First-principles data

Crystal; Symmetry; Case; Method; Remark; ¹⁸¹Ta anisotropic hyperfine parameter b (A∥ = a + 2b) [MHz]
monoclinic zirconium oxide; P21/c, No. 14; Mg(Zr)-Ta(Zr), charge 0, spin 1/2, about C1 symmetry, nucleus: Ta with 7 O at 1.87 to 2.29 Å, part of the defect, 4.26 Å from the atom with the most spin; r2SCAN on HSE06 geometries; "transition-metal guests' couplings missed their lab check; this charge is never the stable one; the isotropic part lacks core polarization; in a test radical the isotropic part was over 25% off the all-electron value"; -0.12